{"formula": "orthorhombic Zr2Co2Al", "sg": "#71", "xc": "r²SCAN", "logarithmic volume derivative of the magnetic moment": 13.3, "bulk modulus −V(∂P/∂V) [GPa]": 137}
{"formula": "trigonal Ti6Sn2O", "sg": "#164", "xc": "r²SCAN", "logarithmic volume derivative of the magnetic moment": 7.82, "bulk modulus −V(∂P/∂V) [GPa]": 131}
{"formula": "cubic PdCr2Te4", "sg": "#227", "xc": "r²SCAN+rVV10", "logarithmic volume derivative of the magnetic moment": 0.65, "bulk modulus −V(∂P/∂V) [GPa]": 68.1}
{"formula": "tetragonal BaNiIrAs2", "sg": "#119", "xc": "r²SCAN", "logarithmic volume derivative of the magnetic moment": 2.29, "bulk modulus −V(∂P/∂V) [GPa]": 78.9}
{"formula": "orthorhombic Fe2Co", "sg": "#65", "xc": "r²SCAN", "logarithmic volume derivative of the magnetic moment": 0.49, "bulk modulus −V(∂P/∂V) [GPa]": 193}
{"formula": "orthorhombic Ti6AgIn5", "sg": "#65", "xc": "r²SCAN", "logarithmic volume derivative of the magnetic moment": 0.91, "bulk modulus −V(∂P/∂V) [GPa]": 100}
{"formula": "cubic TiZn2", "sg": "#227", "xc": "r²SCAN", "logarithmic volume derivative of the magnetic moment": 0.60, "bulk modulus −V(∂P/∂V) [GPa]": 118}
{"formula": "trigonal FeNiGa", "sg": "#156", "xc": "r²SCAN", "logarithmic volume derivative of the magnetic moment": 0.78, "bulk modulus −V(∂P/∂V) [GPa]": 171}
{"formula": "tetragonal Ti2TaZn3", "sg": "#123", "xc": "r²SCAN", "logarithmic volume derivative of the magnetic moment": 0.95, "bulk modulus −V(∂P/∂V) [GPa]": 132}
{"formula": "tetragonal Sc3CuIn2", "sg": "#123", "xc": "r²SCAN", "logarithmic volume derivative of the magnetic moment": 0.59, "bulk modulus −V(∂P/∂V) [GPa]": 78.8}
{"formula": "tetragonal LaFeCoSi2", "sg": "#119", "xc": "r²SCAN", "logarithmic volume derivative of the magnetic moment": 5.68, "bulk modulus −V(∂P/∂V) [GPa]": 91.0}
{"formula": "tetragonal Sc5ZrIn4", "sg": "#123", "xc": "r²SCAN", "logarithmic volume derivative of the magnetic moment": 0.56, "bulk modulus −V(∂P/∂V) [GPa]": 72.8}
{"formula": "cubic FeNi7", "sg": "#225", "xc": "r²SCAN", "logarithmic volume derivative of the magnetic moment": 0.53, "bulk modulus −V(∂P/∂V) [GPa]": 215}
{"formula": "orthorhombic LaMn2Al10", "sg": "#63", "xc": "r²SCAN", "logarithmic volume derivative of the magnetic moment": 1.79, "bulk modulus −V(∂P/∂V) [GPa]": 85.5}
{"formula": "trigonal Mo3Mn8Ir", "sg": "#156", "xc": "r²SCAN", "logarithmic volume derivative of the magnetic moment": 2.31, "bulk modulus −V(∂P/∂V) [GPa]": 126}
{"formula": "hexagonal Zr6GeTe2", "sg": "#189", "xc": "r²SCAN", "logarithmic volume derivative of the magnetic moment": 0.84, "bulk modulus −V(∂P/∂V) [GPa]": 121}
{"formula": "tetragonal Ta2Cr", "sg": "#139", "xc": "r²SCAN", "logarithmic volume derivative of the magnetic moment": 6.15, "bulk modulus −V(∂P/∂V) [GPa]": 210}
{"formula": "orthorhombic EuMnOSe", "sg": "#36", "xc": "r²SCAN", "logarithmic volume derivative of the magnetic moment": 0.12, "bulk modulus −V(∂P/∂V) [GPa]": 61.5}
{"formula": "orthorhombic Co6CuGa5", "sg": "#71", "xc": "r²SCAN", "logarithmic volume derivative of the magnetic moment": 3.67, "bulk modulus −V(∂P/∂V) [GPa]": 158}
{"formula": "BiMnIn2Se6", "sg": "C2/c", "xc": "r²SCAN+rVV10", "logarithmic volume derivative of the magnetic moment": 0.50, "bulk modulus −V(∂P/∂V) [GPa]": 48.5}
{"formula": "monoclinic Mn2Al5", "sg": "#12", "xc": "r²SCAN", "logarithmic volume derivative of the magnetic moment": 1.42, "bulk modulus −V(∂P/∂V) [GPa]": 89.4}
{"formula": "rhombohedral Ta3MoSeS7", "sg": "#160", "xc": "r²SCAN+rVV10", "logarithmic volume derivative of the magnetic moment": 1.69, "bulk modulus −V(∂P/∂V) [GPa]": 38.7}
{"formula": "hexagonal Y2FeCo3", "sg": "#194", "xc": "r²SCAN", "logarithmic volume derivative of the magnetic moment": 0.90, "bulk modulus −V(∂P/∂V) [GPa]": 106}
{"formula": "rhombohedral BiWO2", "sg": "#166", "xc": "r²SCAN+U", "logarithmic volume derivative of the magnetic moment": 0.18, "bulk modulus −V(∂P/∂V) [GPa]": 141}